Simulation summary

tetragonal (P42/nmc) Hf0.5Zr0.5O2 with La on 6.25% of the cation sites, compensating vacancies on 1.56% of the O sites and uncompensated vacancies on 1.56% of the O sites, stress-free, one quasi-random Hf15Zr15La2O62 cell
functional: PBEsol
remark: not checked against measurements; the tetragonal cell is distorted, and is tetragonal only on average; the atoms moved further after the cell was relaxed, which leaves some stress
shortest edge of the pseudocubic cell: 5.097 Å
middle edge of the pseudocubic cell: 5.104 Å
longest edge of the pseudocubic cell: 5.185 Å

CH3OH(a) → CH3(a) + OH(a), NiSi(111), Ni/Si termination
functional: harmonic transition-state theory on rev-vdW-DF2
remark: this method missed its lab check on barriers
log10 of the forward rate constant in s⁻¹ (200 °C): 6.0
log10 of the forward rate constant in s⁻¹ (300 °C): 7.5
log10 of the forward rate constant in s⁻¹ (400 °C): 8.5
log10 of the backward rate constant in s⁻¹ (300 °C, per site at unit coverages): -13.1
log10 of the reaction probability per collision from the gas (300 °C): -2.1

amorphous InGaZnO4, O atom (bonded to 2 In and 1 Zn; 3.34 Å from the defect) at an O vacancy holding two H (charge 0; as one H on metal and a hydroxyl; the missing O was bonded to 3 In; nearest metals In at 2.0 Å, In at 2.1 Å, In at 2.3 Å, Zn at 3.0 Å and Zn at 3.2 Å)
functional: LAK on r2SCAN geometries
remark: such values missed their lab check; a learned potential made the glass; it may ionize in a larger cell; includes a lasting rearrangement of the glass
quadrupole coupling C_Q of ¹⁷O: 3.00 MHz

(0001) LaF3 surface, reaction La* + F* + CH3COOH(g) → La(CH3COO)* + HF(g) at a top La atom (originally bonded to 9 F), simulation cell with a 1.33 nm² cross-section parallel to the surface
functional: ωB97M-V//r2SCAN+rVV10
remark: not checked against measurements
reaction energy of the ligand's uptake: -0.12 eV

low quartz (SiO2), H–S defect pair (H_{i}–S_{O}), C1-symmetric defect with net charge -1
functional: RPBE at r2SCAN's lattice
bond length H-Si (at the defect): 1.487 Å

N_Nb defect 1.2 Å beneath the Si-terminated (10-12) surface of NbSi2, off-site relaxation of N
functional: RPBE on rescaled rev-vdW-DF2 geometries
remark: the same calculation in rev-vdW-DF2 missed its lab check on pure metals
substitution energy (N taken from gaseous NH3 minus 3/2 H2, Nb returned to solid Nb): 3.55 eV
segregation energy (from the like site 4.1 Å deep, negative if this site is favored): -1.87 eV

polar orthorhombic (Pca21) Hf0.5Zr0.5O2 with N on 6.25% of the anion sites and compensating vacancies on 3.12% of the O sites, fully relaxed Hf16Zr16O58N4 supercell, one special quasi-random structure
functional: r2SCAN+rVV10
remark: not checked against measurements
lattice constant a: 5.211 Å
lattice constant b: 5.065 Å
lattice constant c: 5.081 Å

amorphous Al2O3 film surface with an areal OH density of 7.2/nm², bis(ethylbenzene)molybdenum adsorbed on a full inhibitor layer of aniline (bound by aniline + OH* → C6H6N* + H2O; 4.5 per nm²), cell footprint 1.11 nm²
functional: r2SCAN+rVV10
remark: not checked against measurements; crowded by its periodic images; one patch of a glass that a learned potential made; the slab has a lower form
molecular adsorption energy (negative if bound): -0.76 eV

HfRhGe (Pnma), at the r2SCAN equilibrium geometry, lattice constants ordered b < a < c
functional: PBEsol
mean Fermi velocity: 3.00 ×10⁵ m/s

isolated neutral Co–Hf atom pair, CM-frame energies, classical scattering off the repulsive wall of the lowest electronic state found
functional: scalar-relativistic MP2
remark: not checked against measurements; less sure, as one determinant describes the pair poorly; far from CCSD(T), as second order isn't enough
momentum-transfer cross section (at 100 eV): 3.77 Å²
momentum-transfer cross section (at 300 eV): 2.55 Å²

the reaction NH2NH* → NHNH* + H* on Rh(111)
functional: rev-vdW-DF2
remark: not checked against measurements
reaction energy (each species adsorbed separately): 0.27 eV

MoO(CH2CHCHCH2)* → Mo(CH2CHCHCH2)* + O* on Mo(110)
functional: RPBE//rev-vdW-DF2
remark: this method puts whole depositions too far uphill; close to its periodic image, so may depend on the cell's size
reaction energy (each species adsorbed separately): -0.13 eV

gas-phase fragmentation of the In(SH)⁻ anion to In⁻ + SH
functional: ωB97M-V//ωB97X-D3(BJ)
remark: not checked against measurements; an atom's spin-orbit lowering may be too small
dissociation energy at 0 K: 3.39 eV

wurtzite GaN (P63mc), Ga-site Y (Y_{Ga}), charge 0, atom: N with 4 Ga at 1.98 to 1.99 Å and 1 Y at 3.09 Å, 3.1 Å from the defect
functional: r2SCAN
Bader charge of N (ground state): -1.63 e
change in the Bader charge of N (from the perfect crystal): -0.02 e

clean (0001) surface of ruthenium, reaction RuO4 → RuO3* + O* at a full inhibitor layer of 1,2,4-triazole (bound by triazole → C2H3N3*; 3.8 per nm²), less one molecule per cell,, cell footprint 1.57 nm²
functional: optB88-vdW//r2SCAN+rVV10
remark: not checked against measurements; from a constrained structure, not a true saddle
transition-state energy (relative to the separated reactants): -4.40 eV
shift of the transition-state energy by the inhibitor (inhibited less uninhibited surface, each at its best site): 0.16 eV

AlN (P63mc), cleavage fracture on (11-20) planes, hexagonal wurtzite, split between atomic layers originally 1.55 Å apart, Al and N in both surface layers
functional: r2SCAN
traction (at a rigid opening of 1.05 Å): 31.6 GPa
traction (at a rigid opening of 1.4 Å): 20.0 GPa
traction (at a rigid opening of 1.9 Å): 9.24 GPa
traction (at a rigid opening of 2.6 Å): 3.11 GPa
traction (at a rigid opening of 3.6 Å): 0.68 GPa

diamond cubic Si (Fd-3m), Sn on Si's site next to interstitial Si, charge +1, spin 1/2, about Cs symmetry, nucleus: Si with 4 Si at 2.35 to 2.36 Å, 4.5 Å from the atom with the most spin, mean of 2 alike
functional: PBEsol on HSE06 geometries
remark: this charge is never the stable one
net spin on the atom (in its Voronoi cell): 0.020 electrons

an N vacancy near the interface of pseudomorphic Al0.25Ga0.75N on GaN(0001), 6.0 Å into the Al0.25Ga0.75N from interface 1, the Ga face, (0001), of GaN against Al0.25Ga0.75N, at a site bonded to 1 Al + 3 Ga
functional: HSE06
remark: one site in one model; one charge is only metastable; this method missed its lab check
vertical level above valence band of GaN (charge +1 to 0): 3.80 eV
relaxation energy after the vertical transition (charge +1 to 0): 0.54 eV
vertical level above valence band of GaN (charge 0 to +1): 2.45 eV
relaxation energy after the vertical transition (charge 0 to +1): 0.81 eV
mass-weighted displacement ΔQ between the charge states (+1/0): 2.8 amu^½ Å

cuprite Cu2O, O-site B (B_{O})
functional: r2SCAN with HSE06 band edges
remark: such peaks were too low in GaN
emission peak if radiative (electron capture at charge +1): 0.74 eV

Al5Mo (R-3c), exchange of a host Al atom with a neighboring Al vacancy, atom moves 2.83 Å from a 12c aluminum site to a symmetry-related one, a shift of (-0.33, -0.67, 0) in direct coordinates
functional: RPBE
remark: not checked against measurements
energy barrier: 0.39 eV

formation of SiH(OH)(SiH3)2 and GeH4 from H2O and SiH(GeH3)(SiH3)2 in aqueous solution, undissociated species, c = 1 mol/L, pure H2O as implicit solvent only
functional: ωB97M-V/SMD//B3LYP-D4
remark: checked against only a few measurements
Gibbs energy of reaction at 25 °C: -45.3 kJ/mol
electronic energy of reaction: -26.5 kJ/mol

an extra Ge atom in hydrogenated amorphous silicon nitride (SiN:H) with 20% H, charge +1, Fermi level at mid-gap, mean over cells' lowest sites
functional: HSE06 on r2SCAN geometries
remark: not checked against measurements; the glass is a bond-switching model; the guest binds to a flaw of the glass in some cells
solution energy (against a free Ge atom): -1.12 eV

4H-SiC (P63mc), As on Si's site next to O on C's site, 4H polytype, charge +2, spin 1/2, on the hexagonal site of C and the quasi-cubic site of Si, about Cs symmetry, nucleus: C with 3 Si at 1.89 to 1.90 Å and 1 As at 1.90 Å, 1.9 Å from the atom with the most spin
functional: r2SCAN on HSE06 geometries
remark: in a test radical the isotropic part was over 25% off the all-electron value
isotropic ¹³C hyperfine coupling a: 16.5 MHz
axial ¹³C hyperfine coupling b (A∥ = a + 2b): 9.17 MHz

Cu (Fm-3m), Mg-N pair (Mg on Cu's site and interstitial N), 108-site supercell, 2.00 Å apart, sharing 4 host neighbours, N beside 5 Cu
functional: r2SCAN
shortest N-Cu distance: 1.89 Å